First-principles data

low-density amorphous InGaZnO4 (5.53 g/cm³), O atom (bonded to 2 Ga and 1 Zn; 3.30 Å from the defect) at interstitial H (charge -1; as a hydroxyl; nearest metals Ga at 2.6 Å, Ga at 2.7 Å, Zn at 2.8 Å, In at 2.9 Å and In at 3.0 Å) | r2SCAN (remark: such values missed their lab check; a learned potential made the glass; metals trap two of the electrons, and in HSE06 such forms are almost never as stable as charge +1; includes a lasting rearrangement of the glass) | ¹⁷O quadrupole coupling constant (C_Q) 5.28 MHz | electric-field-gradient (EFG) asymmetry η 0.40